Formula  Space group  System  Functional  Remark  Result
Ag2Cl6Zr  R-3  -  HSE06  -  calculated VBM–CBM gap 3.86 eV
CdHfO3  R-3  -  LDA+U  -  calculated VBM–CBM gap 2.87 eV
Ag6Al  I4/mmm  (001) surface, 13.5 Å film  LDA  doubtful: it includes the strain energy of another functional's geometry  surface energy 1.25 J/m2
C4Hf4Zr  I4/m  P replacing C (PC), 1 out of 16  HSE06  doubtful: it includes the strain energy of another functional's geometry  substitution energy 0.38 eV
Pd7Si2Y(100) surface  I4/mmm  slab thickness = 4.0 Å  PBEsol  -  surface energy 1.71 J/m2
Ta13W3  Amm2  neutral Ta-site vacancy (VTa) (site 2 of 7), 32-atom simulation cell, Ta-rich chemical potentials  r2SCAN  -  energy of formation 3.26 eV
AgInNi4  F-43m  Co replacing Ni (CoNi), 1 out of 16  PBEsol  -  electronic DOS in a window of about ±0.4 eV centered on the Fermi energy 1.049 states/eV per atom; spin polarization near EF -9.00 %; net spin magnetization integrated over the cell 2.223 μ_B; max. atomic spin moment ms 1.333 μ_B
LaMg5Sr4(101) surface  P4/mmm  slab thickness = 12.0 Å  rMS-RPBEl  doubtful: it includes the strain energy of another functional's geometry  surface energy 0.62 J/m2